1. RuCa4O6 [No. 167]: r2SCAN shear modulus 60 GPa, Young's modulus 153 GPa
2. potassium tetratitanate [No. 12]: r2SCAN shear modulus 38 GPa, Young's modulus 98 GPa
3. GaZr4C2 [No. 194]: r2SCAN shear modulus 80 GPa, Young's modulus 200 GPa
4. pseudobrookite ferric titanate: r²SCAN+U shear modulus 73 GPa, Young's modulus 193 GPa
5. Sr2Ti3O8 [C2/m]: r²SCAN+U shear modulus 48 GPa, Young's modulus 128 GPa
6. double perovskite ReMnBa2O6: r2SCAN shear modulus 63 GPa, Young's modulus 165 GPa
7. Ca2LaRuO6 [Pc]: r2SCAN shear modulus 63 GPa, Young's modulus 164 GPa
8. Zn2Ba2As3 [No. 12]: r2SCAN shear modulus 32 GPa, Young's modulus 78 GPa
9. AlMn2 [No. 139]: r2SCAN shear modulus 76 GPa, Young's modulus 177 GPa
10. Ni3K4O6 [No. 1]: r²SCAN+U shear modulus 18 GPa, Young's modulus 48 GPa
11. Zn3AuCa2 [No. 8]: r2SCAN shear modulus 22 GPa, Young's modulus 60 GPa
12. Ti3W2MoB4 [Amm2]: r2SCAN shear modulus 204 GPa, Young's modulus 487 GPa